Computed values

| formula | space group | system | theory | result |
|---|---|---|---|---|
| Al | Fm-3m | Ta on Al's site at the top of the slip by 1/6[11-2] on (111) | r2SCAN meta-GGA | nearest-neighbor distance of Ta on the site nearest the fault plane 2.749 Å; nearest-neighbor distance of Ta far from the fault 2.807 Å; V$_{rel}$ (far from the fault) 1.6 Å^3 |
| ruthenium (Ru) | P6$_{3}$/mmc | Ta_Ru at an edge ⟨a⟩ dislocation with a prismatic glide plane, 1/3⟨11-20⟩(1-100) slip system, line direction ξ = [0001], 1 defect per 8.5 Å of line length | DFT (PBEsol) | shortest bond length of Ta at the dislocation core 2.66 Å; net charge of Ta at the dislocation core from Löwdin population analysis 0.22 e; distance of the lowest-energy site from the dislocation core centre 1.7 Å; excess Voronoi cell volume at its preferred segregation site in the solute-free core 21.2 % |
| tungsten (W) | Im-3m | substitutional Ta (W site) at the 1/2⟨111⟩ dislocation of screw character, 1/2⟨111⟩ dislocation, line along ⟨111⟩, one defect every 8.2 Å along the dislocation | DFT (PBEsol) | shortest bond length of Ta at the dislocation core 2.74 Å; net charge of Ta at the dislocation core from Löwdin population analysis 0.07 e; distance of the lowest-energy site from the dislocation core centre 17.2 Å; excess Voronoi cell volume at its preferred segregation site in the solute-free core 0.1 % |
| Si | Fd-3m | interstitial Ta at the 90° Shockley partial, Burgers vector 1/6⟨112⟩, line along ⟨110⟩, glide plane (111), core structure: glide set, with the double-period reconstruction, one defect per 15.4 Å of line | r2SCAN meta-GGA | d$_{min}$(Ta–X) in bulk, X = any neighboring atom, charge state 0 2.45 Å; Löwdin partial charge of Ta in the bulk for the 0 charge state 0.03 e; local magnetic moment of Ta in the bulk host, charge state 0 (Hirshfeld partitioning) 0.33 μB; ΔV$_{rel}$ (bulk, q = 0) 6.5 Å^3 |
| Nb | Im-3m | Ta on Nb's site at the 1/2⟨111⟩ edge dislocation, Burgers vector 1/2⟨111⟩, line along ⟨112⟩, glide plane (110), one defect per 8.0 Å of line | DFT (PBEsol) | distance between Ta and its closest neighboring atom in the bulk 2.84 Å; Löwdin charge of Ta in the bulk 0.08 e |
| rhodium (Rh) | Fm-3m | substitutional Ta on the Rh site at the 1/2⟨110⟩ 60° dislocation, Burgers vector b = 1/2⟨110⟩, ξ = ⟨110⟩, glide on (111), linear defect density of 1 per 8.0 Å | DFT (PBEsol) | shortest bond length of Ta at the dislocation core 2.64 Å; net charge of Ta at the dislocation core from Löwdin population analysis 0.27 e; distance of the lowest-energy site from the dislocation core centre 4.9 Å; excess Voronoi cell volume at its preferred segregation site in the solute-free core 4.4 % |